amorphous InGaZnO4 of low density (5.24 g/cm³), O atom (bonded to 1 In and 2 Ga at 1.86 to 2.12 Å), defect-free, quenched sample 5
functional: LAK on r2SCAN geometries
remark: such values missed their lab check; a learned potential made the glass
nuclear quadrupole coupling constant C_Q of ¹⁷O: 4.95 MHz